Computed values

Compound & System & Method & r(Hf–I) of the scissile bond [Å] & MBO(Hf–I) for the bond broken during the reaction & Length of the H-H bond cleaved in the reaction [Å] & Mayer bond order of the H-H bond cleaved in the reaction & r_Hf–H (bond formed during the reaction) [Å] & Mayer bond order of the new Hf–H bond made by the reaction \\
\hline
the product complex of the gas-phase protolysis HfH2I2 + H2 → HfH3I + HI & singlet & ωB97X-D3(BJ) & 2.95 & 0.42 & 3.53 & 0.00 & 1.85 & 0.97 \\